Simulation summary

## monoclinic HfO2(-111), starting from the bare surface, with 2 F put in place of O at 3.1 per nm², recoil ejection of HfF from the surface, kick along the outward normal to the group HfF as a whole with ligands that it shared with its neighbours, which has 4 Hf-O, 2 Hf-F and 1 F-Hf bonds to the surface and whose Hf lies 1.78 Å below the highest atom, 1.31 nm² cell at 0 K, one trajectory after a recoil of 16.55 eV, the departing fragment being the kicked atoms with any ligands that hung on them, less any that have broken away
r²SCAN molecular dynamics results
remark: may be off, as the trajectory didn't conserve energy well
kinetic energy of the leaving fragment in the normal direction, t = 14.38 fs: 14.22 eV
kinetic energy of the leaving fragment in the normal direction, t = 26.82 fs: 11.17 eV
kinetic energy of the leaving fragment in the normal direction, t = 43.66 fs: 7.96 eV
kinetic energy of the leaving fragment in the normal direction, t = 63.08 fs: 5.28 eV
kinetic energy of the leaving fragment in the normal direction, t = 88.12 fs: 3.92 eV
kinetic energy of the leaving fragment in the normal direction, t = 116.91 fs: 2.40 eV

## alpha-quartz silicon dioxide [P3221, trigonal], (Sn_Si + Li_i) complex, in its lowest form at each charge
DFT (r2SCAN) results
remark: not checked against measurements
relaxation volume in charge state +1 with the Fermi level at the valence band maximum: 17.3 Å³
relaxation volume in charge state +1 with the Fermi level at the conduction band minimum: 32.3 Å³
dE_f/dε_∥ ((001) biaxial strain, tension positive, charge state +1, E_F = E_VBM): -90 meV/%
minimum ∂E_form/∂ε over orientations, uniaxial tension along [100] with lateral relaxation, charge state +1, Fermi level at E_v: -61 meV/%
formation energy change per unit tensile strain under [100] uniaxial stress, highest value over orientations, q = +1, E_F at the valence band maximum: 9 meV/%